Computed values

[r2SCAN] La2Ni3Ge5 (Ibam): calculated electronic band gap = 0.0 eV
[r2SCAN] half-Heusler MgPdSb: calculated electronic band gap = 0.0 eV
[HSE06] Y4OsTe (Pnma): calculated electronic band gap = 0.0 eV
[HSE06] monoclinic KPbF5 (C2/c): calculated electronic band gap = 5.0 eV